harmonic transition-state theory on optB88-vdW//rev-vdW-DF2 run on reaction Ru(acac)* → Ru* + acac* on Ru(10-11), acac: acetylacetonate (remark: the same calculation in rev-vdW-DF2 missed its lab check on barriers; the barrier may be too low, as DFT didn't follow the whole path) finished: log10 of the backward rate constant in s⁻¹ (300 °C, per site at unit coverages) = 5.7